First-principles data

Ni$_4$OsTa$_3$Te$_4$ [#10] | r²SCAN+rVV10 | density 10.70 g/cm³ | energy above competing phases 55 meV/atom | cohesive energy 5.62 eV/atom | states at Fermi level 0.48 per eV per atom
ZrCo3Rh4 [I4/mmm] | r2SCAN | density 10.27 g/cm³ | energy above competing phases 142 meV/atom | cohesive energy 5.44 eV/atom | states at Fermi level 0.73 per eV per atom
K3LiGe2Si2 [Pnma] | r2SCAN | density 2.34 g/cm³ | energy above competing phases 14 meV/atom | cohesive energy 2.89 eV/atom
(101) Be$_2$ZnP$_2$ surface [#115] | r2SCAN | surface energy 0.67 J/m2